TaVIr2O8 (Immm) by SCAN -> density of electronic states g(E) within roughly 0.4 eV on either side of the Fermi level 0.298 states/eV per atom, spin polarization near the Fermi level 19.67 %, largest local spin magnetic moment μ_spin 1.222 μ_B
TiNbMoAl (P4mm) by GAM -> density of electronic states g(E) within roughly 0.4 eV on either side of the Fermi level 0.596 states/eV per atom